DFT results

HfSSe (C2/m), sheet, 5 layers by PBE+D3(BJ) → calculated energy gap 0.43 eV
K (Im-3m), (111) surface, 16.8 Å film by RPBE → DOS near E_F (about ±0.2 eV) 0.892 states/eV per atom
1T-platinum diselenide (P3̄m1), 2D sheet, N = 3 layers by rVV10 → average nearest-neighbor distance 2.570 angstrom, geometric thickness (center to center of the outermost atoms) 13.23 angstrom, average layer-to-layer distance 5.277 angstrom
rock-salt lithium chloride, (110) surface, 9.1-Å-thick slab by PBE+D3(BJ) → ionization potential (IP) 6.68 eV
rosiaite-type strontium metaantimonate by r2SCAN → ΔH_f -2.08 eV/atom
D019 Mg₃Sn, neutral antisite Sn on the Mg sublattice (Sn_{Mg}), 24-atom simulation cell by PBEsol → DOS near E_F (about ±0.4 eV) 0.403 states/eV per atom
MgHg₂S₂Se (P3m1) by MACE-MPA-0 (machine-learned potential) → ΔH_f -0.53 eV/atom
WP (tungsten phosphide), (100) slab, roughly 11 Å in thickness, outermost P sites occupied by Sb by LDA → average nearest-neighbor distance 2.493 angstrom, geometric thickness (center to center of the outermost atoms) 11.67 angstrom, minimum distance d_min from a substitution site to any atom in the rest of the slab 2.874 angstrom
Sn₃Ge₃Se₃TeS₂ (Amm2) by PBE (remark: doubtful: it includes the strain energy of another functional's geometry) → ΔH_f -0.28 eV/atom
Sb₂Se₂Te, 2D sheet by optB86b-vdW → ionization potential (IP) 5.68 eV
PbSiGe₂ (Cm) by PBE → DOS near E_F (about ±0.2 eV) 0.096 states/eV per atom
CdCl₂ (cadmium(II) chloride) (R3̄m), 2D sheet, N = 4 layers by PBE+D3(BJ) → CBM depth below vacuum 4.36 eV